Calculated properties

- zinc-blende InP [F-43m], Si on In's site next to a vacancy of In, charge -2, Cs symmetry: HSE06 at r2SCAN's lattice (remark: further local modes may be missing) average Si–P bond length (4 bonds of the defect Si, 64-site supercell, single k-point) 2.312 Å